reaction SiCH2CHCH2* → CH2CHCH2* + Si* on Si-terminated IrSi(011) (axes b < a < c)
functional: harmonic transition-state theory on RPBE//rev-vdW-DF2
remark: only an estimate, as no saddle converged
log10 of the forward rate constant in s⁻¹ (200 °C): 10.0
log10 of the forward rate constant in s⁻¹ (300 °C): 10.8
log10 of the forward rate constant in s⁻¹ (400 °C): 11.3
log10 of the backward rate constant in s⁻¹ (300 °C, per site at unit coverages): 12.0